alpha-molybdenum ditelluride, cobalt on the molybdenum site / r²SCAN+rVV10 / nearest-neighbour Co–Te distance, charge state -2: 2.56 Å / distance of the Co atom from the lattice site, charge -2: 0.03 Å